Simulation summary

compound, system, functional, remark, reaction energy (from the separated reactants to the adsorbed products) [eV]
OH-terminated amorphous HfO₂ (6.7 OH nm⁻²), "reaction Hf(NMe2)4 → HfC8H24N4(H)* (in which the surface's O-H bond parts, with what it took from the surface in brackets; Hf(NMe2)4 = tetrakis(dimethylamido)hafnium) at a full inhibitor layer of phenylphosphonic acid (bound by PhPO3H2 + OH* → PC6H5O3* + H* + H2O; 3.3 per nm²), less one molecule per cell,, slab cell with a surface area of 1.19 nm²", ωB97M-V//r2SCAN+rVV10, not checked against measurements; one patch of a glass that a learned potential made, -1.54